single Cu adatom at a B-type step on Cu(111) with Ni in every other edge site / transition-state theory on r2SCAN+rVV10 (remark: this method missed its lab check on barriers; the added element's arrangement is assumed) / rate constant k(25 °C) per path for hops along the step's lower edge 150000 s⁻¹ / rate constant k(100 °C) per path for hops along the step's lower edge 4.2e+06 s⁻¹ / rate constant k(250 °C) per path for hops along the step's lower edge 1.9e+08 s⁻¹ / rate constant k(400 °C) per path for hops along the step's lower edge 1.5e+09 s⁻¹
a single Ir adatom at an A step (with a square microfacet), with W in every second site of its edge, of Ir(111) / transition-state theory on r2SCAN+rVV10 (remark: this method missed its lab check on barriers; the added element's arrangement is assumed) / rate constant k(25 °C) per path for hops along the step's lower edge 2.4e-14 s⁻¹ / rate constant k(100 °C) per path for hops along the step's lower edge 4.5e-09 s⁻¹ / rate constant k(250 °C) per path for hops along the step's lower edge 0.0047 s⁻¹ / rate constant k(400 °C) per path for hops along the step's lower edge 10 s⁻¹
lone Ir adatom at a step of Rh(100) whose edge runs along a close-packed row / transition-state theory on PBEsol (remark: the same calculation in r2SCAN+rVV10 missed its lab check on barriers) / rate constant k(25 °C) per path for hops along the step's lower edge 0.00032 s⁻¹ / rate constant k(100 °C) per path for hops along the step's lower edge 0.53 s⁻¹ / rate constant k(250 °C) per path for hops along the step's lower edge 2500 s⁻¹ / rate constant k(400 °C) per path for hops along the step's lower edge 280000 s⁻¹
isolated Mo adatom at an Ta-alloyed close-packed step edge on Mo(110) (Ta in alternate edge sites) / transition-state theory on PBEsol with r2SCAN+rVV10's prefactor (remark: the same calculation in r2SCAN+rVV10 missed its lab check on barriers; the added element's arrangement is assumed) / rate constant k(25 °C) per path for hops along the step's lower edge 5.9 s⁻¹ / rate constant k(100 °C) per path for hops along the step's lower edge 1300 s⁻¹ / rate constant k(250 °C) per path for hops along the step's lower edge 600000 s⁻¹ / rate constant k(400 °C) per path for hops along the step's lower edge 1.8e+07 s⁻¹